compound & space group & functional & net magnetic moment [μB/atom] \\
\hline
CuAu-type NaBi & - & r2SCAN & 0.0 \\
RbPuO4 & P4/mmm & r2SCAN & 0.0 \\
cubic Gd2PdCd & Fm-3m & PBE & 0.0 \\
CrH2IO6 & P1 & r2SCAN & 0.0 \\
orthorhombic NaFeCl4 & Cmc21 & r2SCAN+U+rVV10 & 0.0 \\
NaAlI4 & P21/c & r2SCAN+rVV10 & 0.0 \\
orthorhombic CdGa2GeN4 & Pmn21 & r2SCANh & 0.0 \\
rhombohedral GaCrO3 & R3c & PBE & 0.6 \\